First-principles data

## Ca2RhZn3 (space group R-3m)
PET-MAD-S 1.6 (machine-learned potential) results
elastic constant C44: 32.05 GPa
Poisson's ratio (Hill average): 0.342
longitudinal speed of sound in a polycrystal: 4.272 km/s
transverse speed of sound in a polycrystal: 2.094 km/s
elastic Debye temperature: 264.7 K

## Co3Cr2MoTa6 (space group Immm)
HISS results
volume: 15.0 Å³ per atom

## SrPtWO6 (space group P312)
LDA results
remark: without LO-TO splitting
top optical phonon: 760 cm⁻¹

## Pt5SbSn (space group P4/mmm)
HSE06 results
lowest optical phonon at the zone centre (negative if imaginary): 65.92 cm⁻¹

## Co3Ta (space group Pmmn)
r²SCAN results
energy of formation: -0.08 eV per atom

## BrCl2HRb4 (space group P2/m), [100] axis strained by +1%, remaining dimensions unchanged
r²SCAN results
lowest optical phonon at the zone centre (negative if imaginary): 36.60 cm⁻¹

## O4SeSr (space group I41/a), biaxially strained by -1.5% in the (001) plane
PET-MAD-S 1.6 (machine-learned potential) results
energy relative to the unstrained cell: 3.145 meV/atom
mean in-plane stress, positive in tension: -2.504 GPa

## CsI3Rb2 (space group P-3m1)
LDA results
bulk modulus: 16 GPa

## Cu7Ni (space group Fm-3m), with the lattice vectors of PdCu7
r²SCAN results
net moment: 0.00 μB per atom

## Sc2ZrPt3 (space group Immm)
r²SCAN results
remark: without LO-TO splitting
top optical phonon: 226 cm⁻¹

## Mg2SSe (space group P-4m2), [001] axis strained by +2.4%, remaining dimensions unchanged
LDA results
theoretical smallest direct gap: 2.617 eV

## CuTa2 (space group I4/mcm)
PET-OMat-S (machine-learned potential) results
bulk modulus: 196 GPa

## Au2H2SSe (space group Cm)
PET-OMat-S+D3(BJ) (machine-learned potential) results
remark: doubtful: it relaxed to a cell whose proportions differ from the given one's by over 8%
highest zone-centre vibration of the computed cell: 2420 cm⁻¹
energy of mixing from AuHS and AuHSe in the Aem2 structure: 3.821 meV/atom

## Ru3Cu (space group Pmmm)
PET-OMAD-S (machine-learned potential) results
energy of formation: 0.24 eV per atom

## HgMgTe2 (space group P3m1)
LDA+SOC results
shear modulus (Hill average): 12.98 GPa
Young's modulus (Hill average): 35.34 GPa
elastic constant C11: 62.12 GPa
elastic constant C12: 36.74 GPa
elastic constant C13: 29.03 GPa
elastic constant C33: 68.57 GPa

## BeTe (space group P-3m1)
GFN1-xTB (tight binding) results
remark: doubtful: it relaxed to a cell whose proportions differ from the given one's by over 8%
volume: 23.8 Å³ per atom

## Ga2NP (space group P4/mmm), biaxially strained by +2.4% in the (001) plane
HSE06 results
density of states within about 0.2 eV of the Fermi level: 0.374 states/eV per atom
mean Fermi velocity: 5.202 10⁵ m/s
mean in-plane stress, positive in tension: 5.609 GPa

## Al2S2Se (space group I41md)
PBEsol results
elastic constant C33: 49.71 GPa
elastic constant C44: 21.25 GPa
Poisson's ratio (Hill average): 0.225
longitudinal speed of sound in a polycrystal: 4.494 km/s
transverse speed of sound in a polycrystal: 2.677 km/s
elastic Debye temperature: 306.1 K

## Al2C4Mo3W3 (space group P-3m1)
HSE06 results
theoretical band gap: 0.00 eV

## KLa2NbO6 (space group C2/m), biaxially strained by +1.5% in the (010) plane
r²SCAN results
energy relative to the unstrained cell: 4.337 meV/atom
mean in-plane stress, positive in tension: 2.831 GPa

## Pb2Ru (space group I4/mcm), pressure: 4.5 GPa
r2SCAN+SOC results
density of states within about 0.2 eV of the Fermi level: 0.778 states/eV per atom

## GaSSeTl (space group P63mc)
rVV10 results
bulk modulus: 29 GPa

## O9PbSr3Ti2 (space group P-3m1)
r²SCAN results
lowest optical phonon at the zone centre (negative if imaginary): -87.43 cm⁻¹
mean electronic relative permittivity: 5.158
long-wavelength refractive index (mean over directions): 2.271
birefringence (extraordinary less ordinary index): -0.008

## AlInPSb (space group R3m)
TM results
remark: doubtful: it includes the strain energy of another functional's geometry
energy of formation: -0.07 eV per atom